Computed values

| compound | system | method | remark | C_Q(¹⁷O) [MHz] |
|---|---|---|---|---|
| amorphous InGaZnO4 (cooled at 270 K/ps) | O atom (bonded to 2 In and 1 Ga; 3.41 Å from the defect) at interstitial H (charge -1; as a hydroxyl; nearest metals Ga at 2.4 Å, In at 2.5 Å, Zn at 2.5 Å, In at 2.8 Å and In at 2.8 Å) | LAK on r2SCAN geometries | such values missed their lab check; a learned potential made the glass; metals trap two of the electrons, and in HSE06 such forms are almost never as stable as charge +1; includes a lasting rearrangement of the glass | 4.25 |